bimolecular gas-phase addition step NH3 + WO2Cl2 → W(NH2O)(OH)Cl2; PW6B95-D3(BJ) on a saddle from the learned potential OrbMol-v2 (remark: not checked against measurements; DFT didn't confirm this saddle; strong spin-orbit coupling is left out); E_el(TS) − E_el(separated reactants) for singlet step 1 of 2: 384.8 kJ/mol
abstraction SiH3CH3(g) + OH(g) → SiH2CH3(g) + H2O(g); ωB97M-V on a saddle from the learned potential OrbMol-v2 (remark: not checked against measurements; DFT didn't confirm this saddle); saddle-point electronic energy relative to the reactant asymptote on the doublet potential energy surface: -7.9 kJ/mol
the gas-phase silylation Ir(CH2CHCH2)(CO)3 + Si2H6 → Ir(SiH3)(CO)3 + SiH3CH2CHCH2; PW6B95-D3(BJ) on a saddle from the learned potential OrbMol-v2 (remark: not checked against measurements; DFT didn't confirm this saddle); E_el(TS) − E_el(separated reactants) for singlet step 1 of 2: 64.4 kJ/mol
the gas-phase reaction Si(CH3)2(N(CH3)2)2 + Si(NH2)4 → Si(CH3)2(NH2)(N(CH3)2) + Si(NH2)3(N(CH3)2), second reactant: a molecular model of an amino group; surface modeled: silicon nitride; PBE0-D3(BJ) on a saddle from the learned potential OrbMol-v2 (remark: not checked against measurements; DFT didn't confirm this saddle); E_el(TS) − E_el(separated reactants) for singlet step 2 of 2: 93.6 kJ/mol